First-principles data

Crystal & Space group & Functional & Site moments (Tc) [μB] \\
\hline
Rb6TcF12 & P-1 & DFT (r2SCAN) & 1.07 \\